Computed values

[r²SCAN+D3(BJ)] NbWTe4, neutral vacant tellurium site (next to 1 Nb and 2 W) in a sheet, 36-atom supercell, elemental reference states: formation energy E_f = 2.3 eV
[r²SCAN+rVV10] ordered Sn0.5Ge0.5O (space group No. 129), neutral vacant germanium site, 32-atom supercell, elemental reference states: formation energy E_f = 0.9 eV
[revPBE+D3(BJ)] ordered SrSe0.75S0.25 (space group No. 221), neutral vacant sulfur site, 32-atom supercell, elemental reference states: formation energy E_f = 5.4 eV
[DFT (r2SCAN)] GaScCu2O4 (space group No. 164), neutral vacant gallium site, 32-atom supercell, elemental reference states: formation energy E_f = 6.9 eV
[WC] NbTaO5 (space group No. 6), neutral vacant oxygen site (site 4 of 5), 28-atom supercell, elemental reference states (remark: doubtful: it includes the strain energy of another functional's geometry): formation energy E_f = 5.9 eV
[vdW-DF-cx] 2H-MoSe2, neutral vacant molybdenum site, Mo-rich case, periodic cell with 24 atoms (remark: doubtful: it includes the strain energy of another functional's geometry): formation energy E_f = 5.2 eV
[DFT (PBE)] ordered Si0.5Ge2.5N4 (space group No. 6), neutral vacant nitrogen site (site 7 of 8), 28-atom supercell, elemental reference states (remark: doubtful: it includes the strain energy of another functional's geometry): formation energy E_f = 2.4 eV
[DFT (r2SCAN)] Ga2InScSe6 (space group No. 164), neutral vacant selenium site (next to 1 Ga and 3 In), 40-atom supercell, elemental reference states (remark: doubtful: it includes the strain energy of another functional's geometry): formation energy E_f = 1.2 eV
[DFT (PBE)] ordered Ge0.5Si0.5O2 (space group No. 113), neutral vacant oxygen site (next to 1 Ge and 2 Si), 24-atom supercell, elemental reference states (remark: doubtful: it includes the strain energy of another functional's geometry): formation energy E_f = 4.7 eV
[DFT (r2SCAN)] ordered Sn0.2Si0.8C (space group No. 82), neutral tin on the carbon site (next to 4 Si), 40-atom supercell, elemental reference states: formation energy E_f = 7.0 eV
[DFT (r2SCAN)] ordered Ge0.25Si0.75 (space group No. 166), neutral vacant germanium site, Si-rich case, periodic cell with 32 atoms: formation energy E_f = 3.5 eV
[DFT (PBEsol)] AgAu4Y (space group No. 216), neutral yttrium on the gold site, 24-atom supercell, elemental reference states (remark: doubtful): formation energy E_f = -0.3 eV
[DFT (PBE)] Fe4Co (space group I4/m), neutral Co vacancy, 25-atom cell, Co-rich: formation energy E_f = 2.2 eV
[DFT (PBEsol)] ordered Mg0.5Cd0.25Zn0.25Te (space group No. 156), neutral vacant tellurium site (next to 4 Mg), 32-atom supercell, elemental reference states (remark: doubtful): formation energy E_f = 3.4 eV
[r²SCAN+D3(BJ)] ordered AlP0.8As0.2 (space group No. 160), neutral vacant aluminum site (site 3 of 5), 30-atom supercell, elemental reference states (remark: doubtful: it includes the strain energy of another functional's geometry): formation energy E_f = 5.5 eV
[DFT (PBEsol)] Ti2CN (space group No. 166), neutral vacant titanium site (next to 6 N), 32-atom supercell, elemental reference states: formation energy E_f = 4.5 eV
[DFT (r2SCAN)] LaB5C (space group No. 99), neutral vacant lanthanum site, 56-atom supercell, elemental reference states: formation energy E_f = 1.9 eV
[DFT (PBEsol)] ordered In0.5Al0.5P0.5Sb0.5 (space group No. 156), neutral aluminum on the phosphorus site, 36-atom supercell, elemental reference states: formation energy E_f = 2.6 eV
[DFT (r2SCAN)] tetragonal PdO, neutral vacant oxygen site, Pd-rich case, periodic cell with 32 atoms (remark: doubtful: it includes the strain energy of another functional's geometry): formation energy E_f = 1.6 eV
[DFT (LDA)] ordered Ge0.375Si0.625 (space group No. 8), neutral vacant silicon site (site 2 of 5), Ge-rich case, periodic cell with 32 atoms (remark: doubtful: it includes the strain energy of another functional's geometry): formation energy E_f = 3.5 eV
[DFT (PBEsol)] Ga6As5Sb (space group P1), neutral As vacancy (site 1 of 5), 24-atom cell, from the pure elements: formation energy E_f = 2.6 eV
[r²SCAN+rVV10] GeSi5N8 (space group I-4), neutral Ge-on-Si antisite (site 2 of 2), 28-atom cell, from the pure elements (remark: doubtful: it includes the strain energy of another functional's geometry): formation energy E_f = 2.4 eV
[PET-MAD-S 1.6 (machine-learned potential)] Au6Cs4S5 (space group No. 157), neutral interstitial cesium, 30-atom supercell, elemental reference states: formation energy E_f = -0.3 eV
[DFT (LDA)] Ge2As2Te5 (space group No. 164), neutral germanium on the arsenic site, 36-atom supercell, elemental reference states (remark: doubtful: it includes the strain energy of another functional's geometry): formation energy E_f = -0.2 eV
[DFT (r2SCAN)] ordered Hf0.5Zr0.5GeO4 (space group No. 82), neutral interstitial oxygen, 24-atom supercell, elemental reference states (remark: doubtful: it includes the strain energy of another functional's geometry): formation energy E_f = 2.2 eV
[DFT (PBE)] Ti5C2N3 (space group R-3m), neutral Ti vacancy (site 2 of 3), 40-atom cell, from the pure elements (remark: doubtful: it includes the strain energy of another functional's geometry): formation energy E_f = 3.9 eV
[DFT (PBE)] thortveitite-type In2Ge2O7, neutral vacant oxygen site (site 2 of 3), 33-atom supercell, elemental reference states: formation energy E_f = 2.8 eV
[r²SCAN+rVV10] Bi2Mg2Yb (space group No. 164), neutral interstitial oxygen atom, 30-atom supercell at -1.2% equibiaxial strain parallel to (0001), pure elements as reservoirs (remark: doubtful: it includes the strain energy of another functional's geometry): formation energy E_f = -3.1 eV
[MACE-MPA-0+D3(BJ) (machine-learned potential)] Al3Ga3As5Sb (space group No. 156), neutral interstitial aluminum, 36-atom supercell, elemental reference states: formation energy E_f = 1.7 eV
[DFT (PBE)] bcc Li, neutral interstitial lithium, 54-atom supercell, elemental reference states (remark: doubtful): formation energy E_f = 0.6 eV
[DFT (PBE)] ordered GaP0.5As0.5 (space group No. 5), neutral vacant phosphorus site (site 1 of 3), 36-atom supercell, elemental reference states: formation energy E_f = 3.2 eV
[DFT (PBEsol)] ordered Bi2Se0.5Te2.5, neutral vacant bismuth site (next to 2 Se and 4 Te) in a sheet, 20-atom supercell, elemental reference states (remark: doubtful: the cell, or its vacuum, may be too small for this result): formation energy E_f = 2.1 eV